First-principles data

In2Ga2SSe3 in P3m1, Zn substituting for In (next to 1 In and 3 S), 1 in 8 by HSE06 (remark: doubtful) => net spin moment of the cell 0.500 μB, largest spin moment on one atom 0.079 μB
Cs<sub>2</sub>OsCl<sub>5</sub>Br in I4mm, S<sub>Br</sub> center, 1 out of 4 by r2SCAN+D3(BJ)-ATM (remark: doubtful: the cells may differ in a second way, such as a distortion that only some of them made, so their differences needn't come from the stated change) => density of states within about 0.4 eV of the Fermi level 0.264 states/eV per atom, spin polarisation near the Fermi level -94.87 %
In<sub>4</sub>AlAs<sub>5</sub>(100) surface in I-4, slab thickness = 19.0 Å by N12-SX => electron affinity 3.29 eV
Sr<sub>2</sub>Sn<sub>3</sub>O<sub>8</sub>(110) surface in C2/m, slab thickness = 5.6 Å by r2SCAN => surface energy 1.09 J/m2